| crystal | symmetry | case | method | remark | result |
|---|---|---|---|---|---|
| AlMe2(OiPr) adsorbed on GaN(0001), with OH on three in four of the top Ga atoms and H2O on the rest | - | coverage 0.95 per nm², intact | r2SCAN+rVV10 | the slab has an unscreened polarization field; the surface is metastable, as it has a lower form; at best metastable, as a reacted form is lower in r2SCAN+rVV10 | length of the shortest adsorbate-to-surface Al-O bond 1.85 Å; length of the shortest adsorbate-to-surface O-H bond 1.09 Å; shortest H···acceptor distance in an O-H···O hydrogen bond from the adsorbate 1.33 Å; largest Al-O bond length change upon adsorption 0.136 Å; largest C-O bond length change upon adsorption 0.036 Å; largest Al-C bond length change upon adsorption 0.022 Å |
| MgAl2O4 (amorphous) | - | one Ne atom, static structure, most stable location in one simulation box, center-to-nearest-atom distance in undisturbed glass: 2.33 Å, shortest contact: Ne···O 2.49 Å | r2SCAN+rVV10 | a learned potential made the glass | harmonic wavenumber ν̃ of the highest-frequency guest mode in a rigid glass matrix 260 cm^-1; 2nd highest guest harmonic frequency in the frozen-host approximation 210 cm^-1; rigid-host harmonic frequency ω of guest mode 3 (in descending order of frequency) 130 cm^-1 |
| HfB2 | P6/mmm | Hf-site Ni, chemical potentials bounded by the elemental phases or spontaneous vacancy formation, competing compounds not considered | optB86b-vdW on r2SCAN geometries | not checked against measurements; may not be converged with the cell's size | Ni impurity formation energy in the Hf-rich limit, referenced to bulk Ni 4.36 eV; Ni impurity formation energy in the B-rich limit, referenced to bulk Ni 1.24 eV |
| bixbyite In2O3 | Ia-3 | Se on O's site, net spin 0 μB at charge +6 and 1 μB at charge +5 | HSE06 | it has rearranged away from the named sites; one charge is never the lowest (negative U); an unsure charge correction | (+6/+5) defect level above the top of the valence band 1.05 eV; (+6/+5) defect level below the bottom of the conduction band 1.56 eV |
| reaction Mo((CH3)3CN)2(N(CH3)2)2* + H* → Mo((CH3)3CN)2(N(CH3)2)* + HN(CH3)2* on Mo/Si-terminated tetragonal MoSi2(110) | - | - | optB88-vdW//rev-vdW-DF2 | the same calculation in rev-vdW-DF2 missed its lab check | transition-state energy relative to the separately adsorbed reactants 1.13 eV |
| HfC | Fm-3m | vacancy-assisted Al migration, on the Hf sublattice, in a pair with one Hf vacancy | r2SCAN | - | q_Bader(Al) at the transition state 2.41 e; magnetic moment of Al at the transition state 0 μB; relaxation volume at the saddle point 1.7 Å^3; shortest Al-C interatomic distance at the saddle point 2.04 Å |
| alpha-Al2O3 | R-3c | complex formed by Al-site Hf and Al-site Zr, global-minimum configuration found for each charge state | HSE06 | the supercell may bias an open shell's anisotropy; not checked against measurements | dE_f/dε_∥ ((001) biaxial strain, tension positive, charge state +1, EF = E_VBM) -567 meV/%; dE^f/dε under [100] uniaxial tension, charge state +1, EF = EV -199 meV/% |
| TiSi2 | Cmcm | free-standing 1.23 nm diameter [001] nanowire, 30 atoms per repeat, as Ti10Si20, 300 K, current along the wire | PBEsol on rescaled r2SCAN geometries | not checked against measurements | ballistic conductance for a Fermi level shift of -0.2 eV 4.68 G₀; ballistic conductance for a Fermi level shift of -0.1 eV 4.39 G₀; ballistic conductance for a Fermi level shift of +0.1 eV 6.72 G₀; ballistic conductance for a Fermi level shift of +0.2 eV 6.72 G₀ |